With r2SCAN meta-GGA, we obtain for IrBa2N2 (I4/mmm) an electric field gradient (EFG) Vzz at barium nuclei of 7.94 ×10²¹ V/m², an asymmetry parameter of the electric field gradient at Ba of 0.00, a Ba quadrupolar coupling magnitude of 45.3 MHz, a maximum barium nuclear quadrupole resonance (NQR) frequency of 22.6 MHz, an electric field gradient (EFG) Vzz at nitrogen nuclei of -6.62 ×10²¹ V/m² and an asymmetry parameter of the electric field gradient at N of 0.00.
Calculations on NiMn2 (I41/amd) with r2SCAN meta-GGA yield an electric field gradient (EFG) Vzz at nickel nuclei of 1.16 ×10²¹ V/m², an asymmetry parameter of the electric field gradient at Ni of 0.73, a Ni quadrupolar coupling magnitude of 4.56 MHz and a maximum nickel nuclear quadrupole resonance (NQR) frequency of 2.48 MHz.
With r2SCAN meta-GGA, we obtain for InZn5Sc6 (Immm) an electric field gradient (EFG) Vzz at indium nuclei of -1.06 ×10²¹ V/m², an asymmetry parameter of the electric field gradient at In of 0.33, an In quadrupolar coupling magnitude of 19.8 MHz and a maximum indium nuclear quadrupole resonance (NQR) frequency of 3.27 MHz.
With r2SCAN meta-GGA, we obtain for In6AgLa (Cmmm) an electric field gradient (EFG) Vzz at lanthanum nuclei of 2.63 ×10²¹ V/m², an asymmetry parameter of the electric field gradient at La of 0.46, a La quadrupolar coupling magnitude of 13.1 MHz, a maximum lanthanum nuclear quadrupole resonance (NQR) frequency of 2.75 MHz, an electric field gradient (EFG) Vzz at silver nuclei of 7.31 ×10²¹ V/m² and an asymmetry parameter of the electric field gradient at Ag of 0.02.